When HfNb2MoO6 (space group R3) is calculated with DFT (PBEsol) (remark: doubtful: two programs disagree under PBEsol), the density of states within about 0.2 eV of the Fermi level is 0.282 states/eV per atom and the largest spin moment on one atom is 0.739 μB.

We ran r2SCAN meta-GGA on RbAsS2 (space group Cc) (remark: without LO-TO splitting) and found that its top optical phonon is 439 cm-1.